We ran scalar-relativistic Hartree-Fock on the isolated neutral Ne–Cs diatomic system (pair energy minus the sum of the isolated-atom energies, lowest state found) (remark: not checked against measurements) and found that its interaction energy at a separation of 1.2 Å is 43.73 eV, its interaction energy at a separation of 1.3 Å is 30.90 eV, its interaction energy at a separation of 1.4 Å is 22.35 eV, its interaction energy at a separation of 1.5 Å is 16.35 eV, its interaction energy at a separation of 1.6 Å is 11.96 eV and its interaction energy at a separation of 1.8 Å is 6.295 eV. When the isolated neutral Li–Pd diatomic system (pair energy minus the sum of the isolated-atom energies, lowest state found) is calculated with scalar-relativistic LDA (remark: not checked against measurements), the interaction energy at a separation of 1.4 Å is 1.606 eV, the interaction energy at a separation of 1.5 Å is 0.260 eV, the interaction energy at a separation of 1.6 Å is -0.637 eV and the interaction energy at a separation of 1.8 Å is -1.649 eV. We ran scalar-relativistic PBE0 on the isolated neutral Si–As diatomic system (pair energy minus the sum of the isolated-atom energies, lowest state found) (remark: not checked against measurements) and found that its interaction energy at a separation of 0.2 Å is 8774.7 eV, its interaction energy at a separation of 0.25 Å is 5487.6 eV, its interaction energy at a separation of 0.3 Å is 3569.8 eV, its interaction energy at a separation of 0.35 Å is 2410.4 eV, its interaction energy at a separation of 0.4 Å is 1694.5 eV and its interaction energy at a separation of 0.45 Å is 1235.7 eV. When the isolated neutral B–Pt diatomic system (pair energy minus the sum of the isolated-atom energies, lowest state found) is calculated with scalar-relativistic ωB97M-V (remark: not checked against measurements), the interaction energy at a separation of 0.2 Å is 6190.3 eV, the interaction energy at a separation of 0.25 Å is 3799.8 eV, the interaction energy at a separation of 0.3 Å is 2492.9 eV, the interaction energy at a separation of 0.35 Å is 1690.8 eV, the interaction energy at a separation of 0.4 Å is 1175.5 eV and the interaction energy at a separation of 0.45 Å is 838.9 eV. We ran scalar-relativistic LDA on the isolated neutral Sc–La diatomic system (pair energy minus the sum of the isolated-atom energies, lowest state found) (remark: not checked against measurements) and found that its interaction energy at a separation of 0.7 Å is 610.1 eV, its interaction energy at a separation of 0.8 Å is 382.5 eV, its interaction energy at a separation of 0.9 Å is 250.2 eV, its interaction energy at a separation of 1 Å is 163.7 eV, its interaction energy at a separation of 1.1 Å is 105.9 eV and its interaction energy at a separation of 1.2 Å is 69.76 eV. When the Te + Te system (two neutral atoms in free space) (pair energy minus the sum of the isolated-atom energies, lowest state found) is calculated with scalar-relativistic Hartree-Fock (remark: not checked against measurements), the interaction energy at a separation of 1.4 Å is 65.40 eV, the interaction energy at a separation of 1.5 Å is 44.90 eV, the interaction energy at a separation of 1.6 Å is 30.50 eV, the interaction energy at a separation of 1.8 Å is 13.03 eV, the interaction energy at a separation of 2 Å is 4.460 eV and the interaction energy at a separation of 2.2 Å is 0.612 eV. We ran scalar-relativistic MP2 on the isolated neutral Rb–Pd diatomic system (pair energy minus the sum of the isolated-atom energies, lowest state found) (remark: not checked against measurements) and found that its interaction energy at a separation of 0.45 Å is 3473.8 eV, its interaction energy at a separation of 0.5 Å is 2493.4 eV, its interaction energy at a separation of 0.6 Å is 1398.3 eV, its interaction energy at a separation of 0.7 Å is 842.0 eV, its interaction energy at a separation of 0.8 Å is 516.5 eV and its interaction energy at a separation of 0.9 Å is 313.7 eV. We ran scalar-relativistic CCSD(T) on the isolated neutral Cu–Cs diatomic system (pair energy minus the sum of the isolated-atom energies, lowest state found) (remark: not checked against measurements) and found that its interaction energy at a separation of 0.3 Å is 9566.5 eV, its interaction energy at a separation of 0.9 Å is 268.3 eV, its interaction energy at a separation of 1 Å is 163.9 eV, its interaction energy at a separation of 1.1 Å is 102.5 eV, its interaction energy at a separation of 1.2 Å is 65.58 eV and its interaction energy at a separation of 1.3 Å is 42.54 eV.